r2SCAN with HSE06 band edges + a polaron self-interaction correction predicts that a $\mathrm{Y_{Al}}$ center in rhombohedral lanthanum aluminate (space group R$\bar{3}$c, no. 167) (at the chemical-potential limit giving the lowest formation energy, Δμ(Y) = -1.25 eV, Δμ(Al) = -0.43 eV (elemental references)) (remark: not checked against measurements) has an E$_f$(q = +1, E$_F$ = E$_{VBM}$) of 1.99 eV.